First-principles data

* fluorite-type PtSn2 [Fm-3m], W substituting for Pt, 1 in 8: r²SCAN lattice constant a 6.473 angstrom, average distance from the impurity site to the 8 nearest atoms 2.784 angstrom, atomic volume change ΔΩ/Ω$_{0}$ -0.378 %
* Y7Pd2S2, (010) film, about 15 Å thick (on the ordered crystal's own axes): GGA-PBEsol lattice constant a 3.802 angstrom, b-axis lattice constant 9.118 angstrom, mean distance to the closest neighbouring atom 2.791 angstrom, thickness excluding van der Waals radii 13.16 angstrom
* monoclinic Sr$_{4}$PSbI$_{2}$ [P2/m, no. 10]: r²SCAN lattice constant a 8.149 angstrom, b-axis lattice constant 4.687 angstrom, lattice parameter c 8.327 angstrom
* tetragonal Ca-Hf-Ir compound CaHf$_{2}$Ir$_{2}$ [I4/mmm, no. 139], $\mathrm{Zr_{Hf}}$, site fraction 1/10: r²SCAN lattice constant a 4.451 angstrom, lattice parameter c 11.10 angstrom, average distance from the impurity site to the 4 nearest atoms 2.685 angstrom, atomic volume change ΔΩ/Ω$_{0}$ 0.215 %
* trigonal Sc-Hf compound Sc$_{7}$Hf$_{2}$ [P$\bar{3}$1m, no. 162], $\mathrm{Y_{Sc}}$ (next to 2 Hf and 10 Sc), 14.3% Y-doped: r²SCAN lattice constant a 5.655 angstrom, lattice parameter c 8.102 angstrom, average distance from the impurity site to the 12 nearest atoms 3.315 angstrom, atomic volume change ΔΩ/Ω$_{0}$ 3.133 %
* tetragonal CdCuAgGeSe$_{4}$ [I$\bar{4}$, no. 82], $\mathrm{Ga_{Cd}}$, site fraction 1/4: r²SCAN lattice constant a 5.869 angstrom, lattice parameter c 11.40 angstrom, average distance from the impurity site to the 4 nearest atoms 2.485 angstrom, atomic volume change ΔΩ/Ω$_{0}$ -0.557 %
* tetragonal Pt-Zn-In compound Pt$_{9}$ZnIn$_{2}$ [P4/mmm, no. 123], $\mathrm{Ag_{Pt}}$ (site 1 of 4), site fraction 1/18: GGA-PBEsol lattice constant a 3.977 angstrom, lattice parameter c 11.78 angstrom, average distance from the impurity site to the 12 nearest atoms 2.766 angstrom, atomic volume change ΔΩ/Ω$_{0}$ 0.410 %
* Ti2Pt2S3Se5 [Pm], Cl substituting for S (site 3 of 3), 16.7% Cl: r2SCAN+D3(BJ) lattice constant a 6.195 angstrom, b-axis lattice constant 3.574 angstrom, lattice parameter c 11.31 angstrom, average distance from the impurity site to the 3 nearest atoms 2.543 angstrom, atomic volume change ΔΩ/Ω$_{0}$ 0.188 %
* ZrPd6Bi [P4/mmm]: r²SCAN lattice constant a 4.043 angstrom, lattice parameter c 8.143 angstrom
* rock-salt gallium monotelluride [Fm$\bar{3}$m, no. 225], $\mathrm{Pb_{Ga}}$, site fraction 1/27: r²SCAN lattice constant a 5.896 angstrom, average distance from the impurity site to the 6 nearest atoms 3.103 angstrom, atomic volume change ΔΩ/Ω$_{0}$ 1.423 %
* trigonal AlBN$_{2}$ [P3m1, no. 156], $\mathrm{Ge_{B}}$, site fraction 1/9: r²SCAN lattice constant a 2.907 angstrom, lattice parameter c 4.672 angstrom, average distance from the dopant site to its nearest neighbor 1.843 angstrom, atomic volume change ΔΩ/Ω$_{0}$ 4.024 %
* Ti2Co2Cu [P4/mbm]: r²SCAN lattice constant a 6.747 angstrom, lattice parameter c 2.846 angstrom, density 7.106 g/cm³, mean distance to the closest neighbouring atom 2.426 angstrom, mean separation ⟨d⟩ between titanium and its 6 closest neighbors 2.448 angstrom
* tetragonal La-Ag-In compound La$_{4}$AgIn [P4/mmm, no. 123]: r²SCAN lattice constant a 3.971 angstrom, lattice parameter c 11.97 angstrom, density 6.847 g/cm³, mean distance to the closest neighbouring atom 3.355 angstrom, shortest interatomic distance 3.319 angstrom
* orthorhombic BiNO$_{4}$ [Aem2, no. 39]: rVV10 lattice constant a 9.609 angstrom, b-axis lattice constant 5.809 angstrom, lattice parameter c 5.856 angstrom
* tetragonal Ba$_{2}$IrGaN (barium iridium gallium nitride) [P4/mmm, no. 123]: r²SCAN lattice constant a 5.869 angstrom, lattice parameter c 3.748 angstrom
* SnGeO4 [Pmmm], Pb substituting for Sn (site 2 of 2), 1 in 6: r²SCAN lattice constant a 3.060 angstrom, b-axis lattice constant 6.517 angstrom, lattice parameter c 6.570 angstrom, average distance from the impurity site to the 6 nearest atoms 2.095 angstrom, atomic volume change ΔΩ/Ω$_{0}$ 1.443 %
* cubic copper(I) tetracyanoborate [P$\bar{4}$3m, no. 215], $\mathrm{Cd_{Cu}}$, site fraction 1/4: r²SCAN lattice constant a 5.457 angstrom, average distance from the impurity site to the 4 nearest atoms 2.164 angstrom, atomic volume change ΔΩ/Ω$_{0}$ 4.062 %
* hexagonal Ru$_{2}$B$_{3}$ (ruthenium boride) [P6$_{3}$/mmc, no. 194], $\mathrm{Au_{Ru}}$, site fraction 1/16: r²SCAN lattice constant a 2.934 angstrom, lattice parameter c 12.74 angstrom, average distance from the impurity site to the 7 nearest atoms 2.278 angstrom, atomic volume change ΔΩ/Ω$_{0}$ 1.548 %
* trigonal Fe-Co-Ni compound FeCo$_{3}$Ni$_{8}$ [P$\bar{3}$1m, no. 162]: r²SCAN lattice constant a 4.274 angstrom, lattice parameter c 8.080 angstrom, density 9.124 g/cm³, mean distance to the closest neighbouring atom 2.462 angstrom, mean separation ⟨d⟩ between cobalt and its 12 closest neighbors 2.469 angstrom
* Hg10SSeTe8 [P1]: r²SCAN lattice constant a 4.577 angstrom, b-axis lattice constant 7.936 angstrom, lattice parameter c 18.85 angstrom
* monoclinic Nb$_{3}$S (niobium sulfide) [C2, no. 5]: r²SCAN lattice constant a 11.43 angstrom, b-axis lattice constant 10.34 angstrom, lattice parameter c 4.874 angstrom
* TaSe3 [P21/m], Au substituting for Ta (site 1 of 2), 1 in 12: r2SCAN+rVV10 lattice constant a 9.943 angstrom, b-axis lattice constant 3.520 angstrom, lattice parameter c 10.48 angstrom, average distance from the impurity site to the 8 nearest atoms 2.802 angstrom, atomic volume change ΔΩ/Ω$_{0}$ 0.842 %
* Pt2NiAgCu8 [P2/m]: r²SCAN lattice constant a 5.202 angstrom, b-axis lattice constant 3.697 angstrom, lattice parameter c 8.169 angstrom
* orthorhombic Sc$_{5}$Ge$_{2}$Te$_{2}$ [Cmce, no. 64]: r²SCAN lattice constant a 14.30 angstrom, b-axis lattice constant 7.416 angstrom, lattice parameter c 7.430 angstrom
* tetragonal dibarium germanate [I4/mmm, no. 139]: r²SCAN lattice constant a 3.993 angstrom, lattice parameter c 13.04 angstrom
* tetragonal Sr$_{4}$BiP$_{2}$ (strontium bismuth phosphide) [I$\bar{4}$2d, no. 122], $\mathrm{Ba_{Sr}}$, site fraction 1/16: GGA-PBEsol lattice constant a 9.520 angstrom, lattice parameter c 9.411 angstrom, average distance from the impurity site to the 8 nearest atoms 3.398 angstrom, atomic volume change ΔΩ/Ω$_{0}$ 0.962 %
* trigonal KNaCu$_{2}$Te$_{2}$ (potassium sodium copper telluride) [P$\bar{3}$m1, no. 164], $\mathrm{Sb_{Te}}$, site fraction 1/8: r²SCAN lattice constant a 4.395 angstrom, lattice parameter c 9.435 angstrom, average distance from the impurity site to the 3 nearest atoms 2.501 angstrom, atomic volume change ΔΩ/Ω$_{0}$ 0.690 %
* orthorhombic Y$_{2}$CoNi$_{3}$As$_{4}$ (yttrium cobalt nickel arsenide) [C222, no. 21]: r²SCAN lattice constant a 5.798 angstrom, b-axis lattice constant 5.799 angstrom, lattice parameter c 9.462 angstrom
* Cd4HgSe2Te3 [Cm], Bi substituting for Te (site 2 of 3), 1 in 9: r²SCAN lattice constant a 7.808 angstrom, b-axis lattice constant 4.513 angstrom, lattice parameter c 18.78 angstrom, average distance from the impurity site to the 4 nearest atoms 2.820 angstrom, atomic volume change ΔΩ/Ω$_{0}$ 0.280 %
* In2AlAsSb2 [P3m1]: GGA-PBEsol lattice constant a 4.420 angstrom, lattice parameter c 21.66 angstrom
* triclinic Sn$_{3}$PO$_{4}$F$_{3}$ [P1, no. 1], $\mathrm{N_{O}}$ (1-fold site), site fraction 1/12: HSE lattice constant a 12.16 angstrom, lattice parameter c 4.711 angstrom, average distance from the dopant site to its nearest neighbor 1.646 angstrom, atomic volume change ΔΩ/Ω$_{0}$ -0.271 %
* Na2TlAs [P21/m]: r²SCAN lattice constant a 6.364 angstrom, b-axis lattice constant 4.508 angstrom, lattice parameter c 7.883 angstrom